With r²SCAN, we obtain for tetragonal Pt6CuGa2 (P42/mnm) a permittivity at 633 nm (ε1) of -9.1 and a permittivity at 633 nm (ε2) of 22. Calculations on tetragonal HfTiAg2Ge4 (P4mm) with r²SCAN yield a permittivity at 633 nm (ε1) of -2.7 and a permittivity at 633 nm (ε2) of 26. With r²SCAN, we obtain for tetragonal Ca2Cu4InSn3 (P-4m2) a permittivity at 633 nm (ε1) of -5.9 and a permittivity at 633 nm (ε2) of 15. With r²SCAN, we obtain for rhombohedral Ca3Rh8In (R3m) a permittivity at 633 nm (ε1) of -13 and a permittivity at 633 nm (ε2) of 22. With r²SCAN, we obtain for trigonal HfPd3Zn2 (P-3m1) a permittivity at 633 nm (ε1) of -5.4 and a permittivity at 633 nm (ε2) of 11. With r²SCAN, we obtain for orthorhombic Ni2CoS4 (Imma) a permittivity at 633 nm (ε1) of 2.0 and a permittivity at 633 nm (ε2) of 20. Calculations on SrIn3 (Pmmn) with r²SCAN yield a permittivity at 633 nm (ε1) of -4.0 and a permittivity at 633 nm (ε2) of 25. Calculations on orthorhombic Y2PtZn3 (Pmm2) with r²SCAN yield a permittivity at 633 nm (ε1) of -12 and a permittivity at 633 nm (ε2) of 14.